First-principles data

amorphous SiO2 with 4.1 OH/nm², reaction O-H* + MoCl5 → O-MoCl4* + HCl at a full inhibitor layer of benzoic acid (bound by PhCOOH + OH* → C7H5O2* + H2O; 3.4 per nm²), less one molecule per cell,, 1.45 nm² supercell, gas pressure 10 Pa; transition-state theory on HSE06-D3(BJ)//r²SCAN+rVV10 (remark: not checked against measurements; one patch of a glass that a learned potential made; the slab has a lower form; with estimated vibrations); base-10 logarithm of the per-site net rate in s⁻¹ at 250 °C, assuming no competing reactions: -4.9; base-10 logarithm of the per-site net rate in s⁻¹ at 400 °C, assuming no competing reactions: -4.1; base-10 logarithm of the per-site net rate in s⁻¹ at 550 °C, assuming no competing reactions: -3.6
clean (0001) facet of Ru, reaction HfCp2Me2 → C12H15Hf* + H* (by C-H scission; HfCp2Me2 = bis(cyclopentadienyl)dimethylhafnium) at a full inhibitor layer of (dimethylamino)trimethylsilane (bound by SiMe3(NMe2) → SiC5H14N* + ½ H2; 1.9 per nm²), less one molecule per cell,, simulation cell cross-section 1.57 nm²; optB88-vdW//r²SCAN+rVV10 (remark: not checked against measurements; an unconfirmed saddle; the inhibitors move aside, over an unknown barrier); ΔE‡ relative to the separated reactants: -1.07 eV; surface reaction barrier starting from the adsorbed state: -0.05 eV; inhibitor-induced shift in transition-state energy (inhibited minus uninhibited surface, each at its best site): -0.11 eV
H-terminated 4H-SiC(0001) (one H per surface Si atom), reaction Si-H* + MoCl5 → Si-MoCl4* + HCl, simulation cell cross-section 0.98 nm²; r²SCAN+rVV10 (remark: not checked against measurements; on the hexagonally stacked one of this polytype's two terraces); ΔE_rxn (separated reactants → separated products): 1.62 eV
clean (110) facet of W, reaction Zr(NMe2)4 → C8H23N4Zr* + H* (by C-H scission; Zr(NMe2)4 = tetrakis(dimethylamido)zirconium) at a full inhibitor layer of aniline (bound by aniline → C6H6N* + ½ H2; 2.7 per nm²), 1.48 nm² supercell, gas pressure 10 Pa; transition-state theory on rev-vdW-DF2//r²SCAN+rVV10 (remark: not checked against measurements; a product has no bond to the surface, and might desorb; an unconfirmed saddle; assumes that the H is carried off; with estimated vibrations); base-10 logarithm of the per-site net rate in s⁻¹ at 150 °C, assuming no competing reactions: -9.7; base-10 logarithm of the per-site net rate in s⁻¹ at 250 °C, assuming no competing reactions: -9.2; base-10 logarithm of the per-site net rate in s⁻¹ at 350 °C, assuming no competing reactions: -8.8
bare TiN(100) slab, reaction [C8H17O3P]H* + MoCl5 → [C8H17O3P]MoCl4* + HCl at a full inhibitor layer of octylphosphonic acid (bound by OctPO3H2 → PC8H18O3* + ½ H2; 5.0 per nm²), less one molecule per cell,, 1.78 nm² supercell, gas pressure 10 Pa; transition-state theory on r²SCAN+rVV10 (remark: not checked against measurements; an unconfirmed saddle; each molecule is taken to wait as the bound ion; the adsorbed precursor is ionized, so this holds only at about one per cell; the separated products may be too high; with estimated vibrations); base-10 logarithm of the per-site net rate in s⁻¹ at 250 °C, assuming no competing reactions: 1.2; base-10 logarithm of the per-site net rate in s⁻¹ at 400 °C, assuming no competing reactions: 1.3; base-10 logarithm of the per-site net rate in s⁻¹ at 550 °C, assuming no competing reactions: 0.7
amorphous Al2O3 with 7.2 OH/nm², reaction Ru(acac)3 → Ru(acac)2* + acac* (Ru(acac)3 = tris(acetylacetonato)ruthenium), simulation cell cross-section 2.22 nm²; rev-vdW-DF2//r²SCAN+rVV10 (remark: not checked against measurements; one patch of a glass that a learned potential made; the slab has a lower form); reaction energy with the products still adsorbed, referenced to the separated reactants: -0.18 eV
Si(100)-(2×1):NH2,H (one pair per dimer, NH2 confined to one side of the dimer row), reaction N-H* + HfCl4 → N-HfCl3* + HCl, 1.18 nm² supercell, gas pressure 10 Pa; transition-state theory on rev-vdW-DF2//r²SCAN+rVV10 (remark: this method missed its lab check on sticking probabilities; the adsorbed by-product has given its proton to another atom; with estimated vibrations); base-10 logarithm of the per-site net rate in s⁻¹ at 150 °C, assuming no competing reactions: -6.3; base-10 logarithm of the per-site net rate in s⁻¹ at 250 °C, assuming no competing reactions: -2.4; base-10 logarithm of the per-site net rate in s⁻¹ at 350 °C, assuming no competing reactions: -1.6; base-10 logarithm of the per-site net rate in s⁻¹ at 450 °C, assuming no competing reactions: -1.1
amorphous HfO2 with 6.7 OH per nm², reaction [C7H5O2]* + HfCl4 → Cl* + [C7H5O2]HfCl3* at a full inhibitor layer of benzoic acid (bound by PhCOOH + OH* → C7H5O2* + H2O; 5.0 per nm²), 1.19 nm² cell, gas at 10 Pa; transition-state theory on ωB97M-V//r²SCAN+rVV10 (remark: not checked against measurements; from a constrained structure, not a true saddle; one patch of a glass that a learned potential made; with estimated vibrations); Arrhenius activation energy for reaction from the adsorbed state (250 °C): 3.21 eV; lg(k/s⁻¹) for the reaction starting from the adsorbed state, 250 °C: -19.5; log10 of the fraction of impinging molecules that react at 250 °C: -32.3
clean (110) facet of Mo, reaction MoO2Cl2 → MoO2Cl2* (between the inhibitors) at a full inhibitor layer of butanethiol (bound by BuSH → C4H9S* + ½ H2; 5.9 per nm²), less one molecule per cell,, 1.54 nm² supercell, gas pressure 10 Pa; transition-state theory on r²SCAN+rVV10 (remark: not checked against measurements; from a constrained structure, not a true saddle; the adsorbed precursor is ionized, so this holds only at about one per cell; the top may be a constrained point on the way into the layer; with estimated vibrations); base-10 logarithm of the Arrhenius A factor for reaction from the adsorbed precursor state in s⁻¹ at 400 °C: 12.2; lg(k/s⁻¹) for the reaction starting from the adsorbed state, 400 °C: 8.4
clean (111) facet of Cu, reaction Ru(acac)3 → C15H20O6Ru* + H* (by C-H scission; Ru(acac)3 = tris(acetylacetonato)ruthenium), simulation cell cross-section 1.48 nm²; r²SCAN+rVV10 (remark: this method missed its lab check on barriers); ΔE‡ relative to the separated reactants: -0.44 eV
hydroxylated wurtzite ZnO(0001), with 5.6 bridging OH per nm², HfCl4 adsorbed on a full inhibitor layer of aniline (bound by aniline + OH* → C6H6N* + H2O; 4.9 per nm²), less one molecule per cell,, 1.44 nm² cell, gas at 10 Pa; transition-state theory on rev-vdW-DF2//r²SCAN+rVV10 (remark: not checked against measurements; the polar slab has an unscreened field; with estimated vibrations); log10 of the equilibrium fractional coverage by the intact molecule at 250 °C, ignoring reactions: -8.9
bare cubic TaN(100), distorted versus methylated amorphous SiO2 (a model of SiOCH), with 2.8 Si-CH3 and 1.4 OH per nm², initial uptake of bis(ethylcyclopentadienyl)ruthenium with no inhibitor, precursor supplied at 10 Pa; transition-state theory on optB88-vdW//r²SCAN+rVV10 (no better than guessing on published processes) (remark: r2SCAN+rVV10 missed its lab check on sticking probabilities; first steps on ideal surfaces, not a film's selectivity; one patch of a glass that a learned potential made; the limits are for a further step that takes 1 s or no time; the slab may have a lower form; this approach missed its lab check on selectivity; uptake on SiOCH may be too high; uptake on TaN(100) may be too high); lower bound on log₁₀(r_TaN(100)/r_SiOCH) at 150 °C: 11.7; upper bound on log10(r_TaN(100)/r_SiOCH) at 150 °C: 15.4